crystal & space group & system & experimental value & functional & result \\
\hline
La2Ir2I & P-6m2 & - & - & r2SCAN & magnetic moment 0.00 μB/atom \\
Br1 Ca2 P1 & R-3m, #166 & - & - & at 0 K, the Pockels tensor & largest clamped Pockels coefficient r 0.00 pm/V; largest clamped n³r over the permittivity along the field 0.00 pm/V; clamped n³r in the best direction 0.0 pm/V \\
Ir1 Na1 S2 & Fd-3m, #227 & - & - & r2SCAN+rVV10 & formation energy -0.84 eV/atom \\
Ge1 La1 Sb1 & Cmcm, #63 & - & - & r2SCAN+rVV10 & magnetic moment 0.00 μB/atom \\
Nb2Pd & Fmmm & - & - & r2SCAN+rVV10, from the Fermi surface & mean plasma frequency 6.00 eV \\
KSnBr2F & P21 & - & - & r2SCAN & magnetic moment 0.00 μB/atom \\
H1 V2 & P4$_2$/nnm, #134 & temperature: 800 & - & PET-MAD & mean linear thermal expansion from 300 K to 800 K in dynamics under a universal potential 8.7 10⁻⁶/K; largest less least expansion among the cell's axes, from 300 K to 800 K, in dynamics under a universal potential 3.2 10⁻⁶/K \\
Cs2 H4 Zn1 & Pnma, #62 & - & - & r2SCAN+rVV10 & change of the mean refractive index with pressure 32.10 10⁻³ per GPa; largest stress-optic coefficient 4.1 per TPa; largest acousto-optic figure of merit for longitudinal sound 21.87 10⁻¹⁵ s³/kg; largest Brillouin figure n⁷p²/ρv 218.8 10⁻⁹ m² s/kg \\
cubic CsClO4 & F-43m & - & CsClO4 (Pnma): refractive index = 1.479 (at 589 nm) & r2SCAN, of the electrons alone, at long wavelengths & refractive index 1.452; birefringence 0.000 \\
N1 Se1 Zr2 & P6$_3$/mmc, #194 & - & - & r2SCAN & magnetic moment 0.00 μB/atom \\
Ti4Pd3Si4 & Pm & - & - & r2SCAN & magnetic moment 0.00 μB/atom \\
(103)-oriented Ni2 Pr1 Si2 surface & I4/mmm, #139 & spin-restricted & - & r2SCAN & surface energy 1.39 J/m2 \\